Calculated properties

formula, symmetry, case, method, remark, "surface binding energy per adsorbed Cl atom with respect to ½ Cl2 (negative if favourable, not ZPE-corrected) [eV]"
copper dialuminide (CuAl2), No. 140, "unsupported (100) film with a thickness of 1.1 nm, made, 11-atomic-layer slab with two Al-terminated surfaces, each cleaved 1.09 Å above the underlying Al layer, top side carrying an ordered Cl adlayer of 3.5 × 10¹⁴ atoms/cm²", RPBE on rescaled r2SCAN geometries, not checked against measurements; partly reconstructed from the ideal cut, -2.41
tungsten disilicide (WSi2), No. 139, "unsupported (110) film with a thickness of 1.14 nm, made, slab of 5 atomic layers, ordered Cl adlayer (5.6 atoms/nm²) on the top surface", DFT-r2SCAN, not checked against measurements, -2.25